DFT results

formula, symmetry, case, functional, remark, result, measured
cubic Y2O3, Ia-3, "Ti on Y's site, in its lowest form at each charge", HSE06, not checked against measurements, "hydrostatic strain-induced shift in formation energy for charge state q = +1 at ΔV/V = -1.5%, with EF at the valence band maximum -216 meV; hydrostatic strain-induced shift in formation energy for charge state q = +1 at ΔV/V = +1.5%, with EF at the valence band maximum 206 meV; change in defect formation energy at -2% biaxial strain in the (001) plane, most favorable orientation, charge state +1, Fermi level at the VBM -259 meV; change in defect formation energy at +2% biaxial strain in the (001) plane, most favorable orientation, charge state +1, Fermi level at the VBM 338 meV; change in defect formation energy at -1% strain under uniaxial stress along [110] for charge state +1, most favorable orientation, Fermi level at the VBM -69 meV; change in defect formation energy at +1% strain under uniaxial stress along [110] for charge state +1, most favorable orientation, Fermi level at the VBM 49 meV", -
amorphous oxide of Ga and Zn in the atomic ratio 1:1, -, "Ga atom (bonded to 4 O; 3.40 Å from the defect) at interstitial H (charge -1; as H on metal; nearest metals Ga at 1.6 Å, Zn at 2.1 Å, Ga at 2.9 Å, Zn at 3.0 Å and Zn at 3.3 Å)", r2SCAN, "not checked against measurements; a learned potential made the glass; usually not the lowest form at this charge; without the cell's charged background, about 0.2 eV higher per unit of positive charge; with the core hole its sign may differ", initial-state ΔBE(Ga 1s) vs. the Ga mean in the defect-free film 0.28 eV; initial-state Ga 1s core-level binding energy shift relative to the same atom in the defect-free structure 0.07 eV, -
a-In–Ga–Zn–O with cation ratio In:Ga:Zn = 1:3:6, -, "O atom (bonded to 2 Ga and 1 Zn; 3.06 Å from the defect) at an O vacancy (charge +2; the missing O was bonded to 1 Ga and 2 Zn; nearest metals Zn at 1.8 Å, Ga at 2.4 Å, Zn at 2.5 Å, Zn at 2.7 Å and Ga at 2.8 Å)", r2SCAN, such values missed their lab check; a learned potential made the glass; includes a lasting rearrangement of the glass, oxygen-17 quadrupolar coupling C_Q 4.47 MHz; asymmetry ηQ of the quadrupole coupling tensor 0.21, -
niobium monocarbide, "Fm-3m, #225", Ir atom occupying a C lattice site (Ir_C), r2SCAN, -, "net Bader charge of iridium -1.40 e; Ir site moment, m(Ir) 0 μ_B; trace of the relaxation volume tensor 14.0 Å^3; nearest Ir–Nb separation 2.46 Å", -
theta-aluminum oxide, -, "Mg–H complex (Mg_Al–H_i), charge -1, spin 1/2, on the Al site with 6 O at a mean 1.93 Å, about C1 symmetry, nucleus: H with 1 O at 1.43 Å, part of the defect and with the most spin", DD-PBE0 on HSE06 geometries, this charge is never the stable one, A_iso(¹H) 789 MHz; axial component b of the ¹H hyperfine tensor (with A∥ = a + 2b) 12.4 MHz; atomic spin population (Voronoi partitioning) 0.505 electrons, -
reactant complex of the gas-phase oxidative addition Ru(PhEt) + SiHCl3 → RuH(SiCl3)(PhEt), -, triplet; PhEt: ethylbenzene, PBE0-D3(BJ)//ωB97X-D3(BJ) (ωB97X-V for some structures), not checked against measurements, ΔH_298 with respect to the isolated reactants -19.7 kJ/mol, -
Ru2Al3, I4/mmm, "interstitial S, most stable site, S next to 2 Al and 4 Ru, S taken from S2 gas", RPBE on rescaled r2SCAN geometries, not checked against measurements, solution energy E_sol excluding zero-point energy 1.74 eV; ΔE_sol (with r2SCAN ZPE correction) 1.80 eV, -
reaction CH* → C* + H* on Al/Cu-terminated θ-CuAl2(101), -, -, rev-vdW-DF2, this method missed its lab check, forward activation barrier from the adsorbed reactant 1.31 eV, -
4H-silicon carbide, -, "Mo atom occupying a Si lattice site (Mo_Si), 4H polytype, charge +1, spin 1/2, on the quasi-cubic site of Si, about Cs symmetry, nucleus: C with 3 Si at 1.88 to 1.91 Å and 1 Mo at 1.98 Å, 1.98 Å from the atom with the most spin, mean of 2 alike", HSE06, -, smallest-magnitude principal component of the carbon-13 HFC tensor -9.43 MHz; middle principal component of the carbon-13 HFC tensor (ordered by magnitude) -14.6 MHz; ¹³C hyperfine tensor eigenvalue with the largest absolute value -16.7 MHz; core-polarization correction to the ¹³C Fermi-contact hyperfine coupling 1.13 MHz, -
hydrogen-free a-SiOC containing 9 at.% carbon (Si42C10O64 cell), -, "reaction Si-C + HCl → Si-Cl + H-C of one molecule with one Si-C bond, at one 1.88 Å bond picked for a low product, with the attacked Si bonded to 3 O and 1 C, and the leaving C to 4 Si at angles of 108°, 110° and 128° to the bond", r2SCAN on r2SCAN+rVV10 geometries, "barely checked against measurements; the glass is a bond-switching model; other bonds change too; probably about 0.2 eV too low, to judge by coupled cluster on molecules; the highest of 2 saddles", ΔE‡ (relative to the separated gas molecule and glass) 3.14 eV; activation barrier ΔE‡ referenced to the molecule's most stable precursor state at the bond 3.35 eV, -
In-vacancy defect close to the Al2O3-on-In0.5Ga0.5As(001) interface (In0.5Ga0.5As termination: As), -, "8.4 Å into the In0.5Ga0.5As from interface 2, the lower As-terminated (001) face of In0.5Ga0.5As against Al2O3, at a site bonded to 4 As", r2SCAN, one site in one model; the defect moves or rebonds away from this site; not converged with the cell's size; a broken-symmetry spin state; the same calculation in HSE06 missed its lab check, "disproportionation energy U_eff for 2 D^q → D^(q+1) + D^(q−1), q = 0 -0.57 eV", -
indium gallium zinc oxide, "R3m, #160", "Rh atom occupying an In lattice site (Rh_In), ordered model, neutral, 1e20 defects/cm³", HSE06 (partly with r2SCAN force constants) + T-matrix and Boltzmann transport, "the same calculation in r2SCAN missed its lab check; the real, disordered material conducts heat much less well", ⟨τph-def⁻¹⟩ at 0.5 THz (mass difference only) 0.00016 ns⁻¹; ⟨τph-def⁻¹⟩ at 1 THz (mass difference only) 0.0026 ns⁻¹; ⟨τph-def⁻¹⟩ at 1.5 THz (mass difference only) 0.015 ns⁻¹; ⟨τph-def⁻¹⟩ at 2 THz (mass difference only) 0.044 ns⁻¹; ⟨τph-def⁻¹⟩ at 3 THz (mass difference only) 5.9 ns⁻¹; ⟨τph-def⁻¹⟩ at 4 THz (mass difference only) 1.1 ns⁻¹, -
WCl5 on a GaN(0001) slab with OH on three out of four top Ga atoms and H2O on the others, -, "coverage 0.95 per nm², reacted: split into WOCl4 (with O from the surface, unbound) and Cl (on Ga), 1 W-Cl bond opened", r2SCAN+rVV10, "not checked against measurements; the slab has an unscreened polarization field; the surface is metastable, as it has a lower form; other products may be lower", "energy of reactive adsorption from the gas phase, negative for exothermic adsorption -2.25 eV", -
the reaction N2H4* → 2 NH2* on Rh(111) precovered with 1.3 (Cp) per nm², -, 1.57 nm² cell, harmonic transition-state theory on r2SCAN+rVV10//rev-vdW-DF2, the same calculation in rev-vdW-DF2 missed its lab check on clean surfaces' barriers; any barrier to entering the layer is left out; the slab's lower magnetic state isn't used, "log10(reaction probability per collision from the gas) at 300 °C, site blocking by the layer ignored 0.0", -
MgZn7Se8 (magnesium zinc selenide), "F-43m, #216", "Pd atom occupying a Zn lattice site (Pd_Zn), an ordered alloy, on the 4b site with 4 Se neighbours at a mean 2.47 Å, with the pure elements as reservoirs", r2SCAN with HSE06 band edges, not checked against measurements, defect formation enthalpy with the Fermi energy at midgap 2.52 eV; ground-state defect charge for EF − EV = Eg/2 0.00 e, -
reaction NH* + O* → OH* + N* on Al/Cu-terminated η2-CuAl(001) (axes b < c < a), -, -, rev-vdW-DF2, -, "transition-state N–H bond length for the bond being broken 1.34 Å; length of the forming H-O bond in the transition state 1.18 Å; abs(ν_imag) at the TS, rigid slab 1047 1/cm; net charge on the adsorbate at the saddle point (Bader partitioning) -2.73 e; zero-point energy contribution to the forward activation barrier -0.10 eV", -
initially unpassivated AlN(10-10) with chlorine adsorbed to an areal density of 8.6 atoms/nm², -, 0.93 nm² cell, HSE06//r2SCAN+rVV10, "a rebuilt layer, which a real surface needn't reach", E_HOMO of the slab's top half (vs. vacuum level) -8.18 eV; CBM of the slab's upper half vs. vacuum -2.86 eV, -
(101) surface of α-cristobalite SiO2 with 4.9 Q³ silanols per nm², -, "reaction O-H* + SiH3Me → O-SiH2Me* + H2 (first ligand exchange), 1.63 nm² cell", transition-state theory on r2SCAN+rVV10, this method missed its lab check on barriers, base-10 logarithm of the forward reaction rate constant (s⁻¹) from the adsorbed complex at 300 °C -2.3; base-10 logarithm of the forward reaction rate constant (s⁻¹) from the adsorbed complex at 400 °C -0.3, -
tantalum disilicide, "P6222, #180", "solute Ca atoms, rich limits set by the pure elements or spontaneous vacancies, ignoring other compounds", optB86b-vdW on r2SCAN geometries, the same calculation in r2SCAN missed its lab check, "equilibrium activation energy Q for diffusion via Si vacancies in the Ta-rich limit, measured from its lowest-energy site 1.98 eV; equilibrium activation energy Q for diffusion via Si vacancies in the Si-rich limit, measured from its lowest-energy site 4.70 eV", -
a-In–Ga–Zn–O with cation ratio In:Ga:Zn = 3:1:1, -, "In atom (bonded to 5 O; to 6 O without the defect; 2.04 Å from the defect) at an O vacancy (charge 0; the missing O was bonded to 2 In, 1 Ga and 1 Zn; nearest metals Ga at 1.4 Å, In at 2.0 Å, In at 2.2 Å, Zn at 2.6 Å and Ga at 3.2 Å)", r2SCAN, "such values missed their lab check, which had only other elements; a learned potential made the glass; it may ionize in a larger cell", quadrupole coupling constant C_Q of ¹¹⁵In 252 MHz; asymmetry ηQ of the quadrupole coupling tensor 0.37, -
the reaction Mo(CH2CHCH2)Cp(CO)2* → Mo(cyclo[CCHCHCHCH])(CH2CHCH2)(CO)2* + H* on Mo(110) precovered with 4.6 NH per nm², -, 1.75 nm² cell, RPBE//rev-vdW-DF2, "the barrier may be too high, as the path starts above the reactants' lowest state", "forward activation barrier from the adsorbed reactant 1.84 eV; apparent activation energy relative to the gas-phase reactant 0.09 eV; coverage-induced shift of the transition-state energy from its clean-surface value, both relative to the gas phase 1.14 eV", -
GaP, F-43m, "Si on Ga's site at the P core of the 90° Shockley partial, Burgers vector 1/6⟨112⟩, line along ⟨110⟩, glide plane (111), core structure: glide set, with the double-period reconstruction, one defect per 15.4 Å of line", dielectric-dependent r2SCAN hybrid on r2SCAN geometries, "the same calculation in r2SCAN missed its lab check in Si; includes the potential of a charged line, which depends on the cell", "defect–dislocation binding energy at midgap EF, q = -1 at the core and q = +1 in the bulk, positive for attraction 0.33 eV", -
amorphous Ga-Zn oxide (Ga:Zn = 5:1), -, "O atom (bonded to 3 Ga; 1.91 Å from the defect) at an O vacancy (charge 0; the missing O was bonded to 3 Ga; nearest metals Ga at 1.2 Å, Ga at 1.7 Å, Ga at 2.6 Å, Ga at 3.1 Å and Ga at 3.1 Å)", HSE06 on r2SCAN geometries, such values missed their lab check; a learned potential made the glass; includes a lasting rearrangement of the glass, oxygen-17 quadrupolar coupling C_Q 5.74 MHz, -
Lu-substituted wurtzite GaN (33.3% cation-site substitution), -, "(0001) film at +3% biaxial strain, one quasi-random Ga32Lu16N48 cell", r2SCAN+rVV10, -, average bond distance of Lu to its bonded neighbors 2.202 Å, -
aqueous cleavage of the Ge-Ge bond of Ge(OGeH3)(GeH3)2-GeH3 (a cluster model of germanium under its native oxide) by water, -, "3 further explicit waters, in pure water, associative path", ωB97M-V/C-PCM//B3LYP-D4, this method missed its lab check; ωB97M-V's barriers for Ge and SiGe are far above those from measured etch rates, Gibbs energy of activation at 25 °C taken as the largest increase from the reactants or any preceding minimum 152.8 kJ/mol; log10 of the pseudo-first-order Eyring rate constant per bond in s⁻¹ at 25 °C in pure water -14.0, -
(7 0 1)-oriented nickel surface, "Fm-3m, #225", "unreconstructed, vicinal to (100)", PBEsol, not checked against measurements, E_surf 2.8 J/m^2, Ni (Fm-3m): mean surface energy 2.28 J/m² (crystal-vapor)
amorphous In-Ga-Zn oxide (In:Ga:Zn = 5:1:3), -, "Zn atom (bonded to 4 O at 1.89 to 2.15 Å), defect-free, quenched sample 6", r2SCAN, such values missed their lab check; a learned potential made the glass, ⁶⁷Zn NMR quadrupolar coupling parameter C_Q -24.4 MHz; asymmetry ηQ of the quadrupole coupling tensor 0.81, -
(100) silicon with a 2×1 dimer reconstruction and every dimer atom singly Br-terminated, -, "etch step F2(g) → F (on a further Br) + F (on the site's neighbour Br), with the surface's Si-Br parted (the first reaction of F2 near the Si-Si back bond of (*Si)2SiBr2; once the site has reacted with 1 Br2), 1.18 nm² cell", RPBE//r2SCAN+rVV10, not checked against measurements; includes the strain of a crowded layer; one ligand starts as a bridge to another atom, reactant adsorption energy (negative if bound) -0.07 eV; energy of the product state with respect to the non-interacting reactants -2.11 eV, -
Al3Sc, Pm-3m, "L12 structure, in uniaxial strain normal to (110), lateral lattice held", r2SCAN, not checked against measurements; approximate; only a few wavevectors were tested, critical true stress σc (phonon instability occurs first) 14.7 GPa; relative elongation ΔL/L0 at the first loss of stability 22.4 %, -
"fluorinated ZnO(10-10) in the wurtzite structure, 11.9×10¹⁴ F/cm²", -, "ligand transfer F* + ZrCl4 → Cl* + ZrFCl3, which hands Cl to a top Zn atom (originally bonded to 4 F and 1 O), 1.34 nm² cell", r2SCAN+rVV10, "the surface is metastable, as it has a lower form", "zero-point correction to the apparent activation barrier, measured from the separated reactants 0.03 eV; ΔE_ZPE for the reaction, from isolated reactants to isolated products 0.00 eV", -
"rutile SnO2(110), initially clean, with 6.2 adsorbed H per nm²", -, "reaction 1/2 H2(g) → H(surface), 1.29 nm² cell", RPBE//r2SCAN+rVV10, "not checked against measurements; a rebuilt layer, which a real surface needn't reach; electrons probably enter the slab's conduction band, so it's sensitive to the cell and method; sensitive to the slab's thickness", "ΔEr averaged over coverage from 0 to this value -0.74 eV; avg. reaction energy, initial coverage 4.7 nm⁻², final coverage as stated -0.66 eV", -
monoclinic hafnia, "P21/c, #14", "F–La complex (F_O–La_Hf), charge +1, spin 1/2, on the O site with 3 Hf at a mean 2.08 Å, about C1 symmetry, nucleus: O with 2 Hf at 2.04 to 2.11 Å, 1 O at 2.09 Å and 1 La at 2.35 Å, with the most spin", r2SCAN on HSE06 geometries, in a test radical the isotropic part was over 25% off the all-electron value, "¹⁷O isotropic hyperfine coupling constant -78.0 MHz; axial component of the ¹⁷O hyperfine tensor, (A∥ − A_iso)/2 -76.2 MHz", -